With GGA-PBEsol, we obtain for the (0001) K₃P surface [#194] (10.1 Å thin film) (remark: doubtful: it includes the strain energy of another functional's geometry) a γ_surf of 0.24 J/m².
In experiments on SiO2 (phase not stated), the mean surface energy is 0.2577 J/m² (powder, filler surface in air, sum of dispersion and polar components, gravimetric wetting measurement). Calculations on the (001) facet of low cristobalite (SiO₂) (10.6 Å thin film) with BKS (force field) yield a γ_surf of 3.12 J/m².
Calculations on the (10-10) HfZr₂CN₂ surface [#164] (5.6 Å thin film) with r²SCAN (remark: doubtful: it includes the strain energy of another functional's geometry) yield a γ_surf of 2.87 J/m².
Calculations on the (001) CoB surface [#62] (7.8 Å thin film) with GGA-PBE (remark: doubtful: it includes the strain energy of another functional's geometry) yield a γ_surf of 3.11 J/m².
Calculations on the (10-10) VMoC₂ surface [#166] (4.3 Å thin film) with GGA-PBEsol yield a γ_surf of 3.29 J/m².
Calculations on the (010) surface of TiMoCo2Si2 [Pmc21] (20.6 Å film) with GGA-PBEsol yield a γ_surf of 3.15 J/m².
With GGA-PBE, we obtain for the (111) surface of NiSi2 [Fm-3m] (12.4 Å film) (remark: doubtful: it includes the strain energy of another functional's geometry) a γ_surf of 0.98 J/m².
With GGA-PBE, we obtain for the (10-10) ordered Sc₀.₅Al₀.₅N surface [#166] (3.5 Å thin film) a γ_surf of 2.04 J/m².
Experimentally, Nb (Im-3m) has a mean surface energy of 2.1 J/m² (high temperature, printed temperature unit doubtful). Calculations on the (111) body-centered cubic Nb surface (6.7 Å thin film) with ADP (force field) yield a γ_surf of 2.04 J/m².
Calculations on the (100) TiW surface [#65] (9.4 Å thin film) with GGA-PBEsol yield a γ_surf of 2.91 J/m².
With GGA-PBE, we obtain for the (100) ordered Zr₀.₈Ti₀.₂C surface [#12] (14.2 Å thin film) a γ_surf of 3.55 J/m².
With PET-OMAD-S (machine-learned potential), we obtain for the (11-20) InBNSb surface [#156] (7.2 Å thin film) a γ_surf of 0.45 J/m².
With LDA, we obtain for the (11-20) ordered ZnS₀.₅Te₀.₅ surface [#156] (4.0 Å thin film) (remark: doubtful: it includes the strain energy of another functional's geometry) a γ_surf of 0.31 J/m².
With MACE-MPA-0 (machine-learned potential), we obtain for the (11-20) La₂AgCuSi₂ surface [#187] (8.5 Å thin film) a γ_surf of 1.03 J/m².
Calculations on the (001) CrB-type NiB surface (10.4 Å thin film) with GGA-PBEsol (remark: doubtful: it includes the strain energy of another functional's geometry) yield a γ_surf of 2.85 J/m².
With PW91, we obtain for the (100) HfO₂ surface [#137] (9.0 Å thin film) (remark: doubtful: it includes the strain energy of another functional's geometry) a γ_surf of 1.53 J/m².
Calculations on the (11-20) ordered GaP₀.₅As₀.₅ surface [#156] (7.8 Å thin film) with PET-MAD-S 1.6 (machine-learned potential) yield a γ_surf of 0.66 J/m².
With r²SCAN, we obtain for the (110) TiCo₂Hg surface [#225] (6.4 Å thin film) a γ_surf of 1.83 J/m².
Calculations on the (100) Mn₂Cu₃ surface [#12] (11.0 Å thin film) with GGA-PBE (remark: doubtful: it includes the strain energy of another functional's geometry) yield a γ_surf of 2.09 J/m².
With GGA-PBEsol, we obtain for the (100) PtPdSi₂ surface [#31] (3.5 Å thin film) a γ_surf of 1.43 J/m².
With GGA-PBEsol, we obtain for the (101) PtSi₄ surface [#125] (7.3 Å thin film) (remark: doubtful: it includes the strain energy of another functional's geometry) a γ_surf of 1.03 J/m².
With LDA, we obtain for the (010) BiSeCl surface [#62] (6.2 Å thin film) (remark: doubtful: it includes the strain energy of another functional's geometry) a γ_surf of 0.45 J/m².
Calculations on the (11-20) WC-type NbN surface [#187] (5.9 Å thin film) with GGA-PBEsol (remark: doubtful: it includes the strain energy of another functional's geometry) yield a γ_surf of 3.13 J/m².
With SevenNet-l3i5 (machine-learned potential), we obtain for the (010) surface of TaNbW2Mo2 [Amm2] (9.0 Å film) a γ_surf of 2.42 J/m².